Crystal & Symmetry & Method & Remark & V/N [A^3/atom] \\
\hline
Ti$_{4}$NO & I4$_{1}$md, no. 109 & DFT-r2SCAN & - & 12.3 \\
RbKNaAuF$_{6}$ & F$\bar{4}$3m, no. 216 & DFT (LDA) & - & 15.0 \\
Re$_{3}$Ir & Pm$\bar{3}$m, no. 221 & SevenNet-0 (machine-learned potential) & - & 15.0 \\
CdScPdNi & F-43m & WC & - & 15.8 \\
copper(II) hexafluorosilicate & P$\bar{3}$1c, no. 163 & r2SCAN+rVV10 & - & 10.2 \\
PtGe$_{3}$SSe$_{3}$ & Cm, no. 8 & DFT-r2SCAN & doubtful: it relaxed to a cell whose proportions differ from the given one's by over 8% & 24.8 \\
Co$_{2}$Pt$_{3}$Ni$_{2}$ & I4mm, no. 107 & DFT-PBEsol & - & 12.6 \\
Nb$_{4}$Fe$_{2}$NiPtSn$_{4}$ & I$\bar{4}$, no. 82 & MACE-MPA-0 (machine-learned potential) & - & 18.3 \\
HgGe$_{2}$O$_{5}$ & P$\bar{1}$, no. 2 & MACE-MPA-0+D3(BJ) (machine-learned potential) & - & 12.0 \\
La$_{2}$CoCrO$_{6}$ & R$\bar{3}$, no. 148 & DFT-HSE06 & - & 11.3 \\
Ta$_{5}$V$_{3}$N$_{8}$ & Amm2, no. 38 & DFT-PBEsol & - & 9.7 \\
Sb$_{4}$Al$_{3}$P$_{6}$As & R3m, no. 160 & DFT-PBEsol & - & 26.9 \\